Simulation summary

tetragonal Cl$_{10}$CoCs$_{6}$Zn (I-42m); DFT-PBEsol; formation energy -1.7 eV/atom
trigonal C$_{7}$Ge$_{5}$ (P3m1); r²SCAN+rVV10; volume 11 Å³/atom
trigonal MoS$_{3}$SeTa (P3m1), +2% biaxial strain in the (0001) plane, other dimensions held; PBE+D3(BJ); mean distance to the nearest neighbour 2.471 Å; shortest distance from Mo to its first shell of neighbours 2.442 Å; longest distance from Mo to its first shell of neighbours 2.442 Å
GeSb2Se4, sheet, +2% uniaxial strain in its plane, at right angles to a shortest lattice vector, other dimensions held; RPBE; calculated band gap 0.0 eV
tetragonal AuFeV$_{2}$ (P4/mmm); DFT-PBEsol; lattice constant a 3.129 Å; lattice constant c 5.466 Å; density 11.01 g/cm³; mean distance to the nearest neighbour 2.442 Å
monoclinic NbO$_{8}$TiV$_{2}$ (C2/m), +0.8% biaxial strain in the (010) plane; DFT-PBEsol; net magnetic moment 0.2 μB/atom
L11 PtCu (R-3m); DFT-PBEsol; volume 13 Å³/atom
trigonal MoN$_{2}$Ti (P-3m1), +1.5% biaxial strain in the (0001) plane; DFT-PBEsol; mean Fermi velocity 3.315 10⁵ m/s; energy relative to the unstrained cell 8.396 meV/atom; mean in-plane stress, positive in tension 9.454 GPa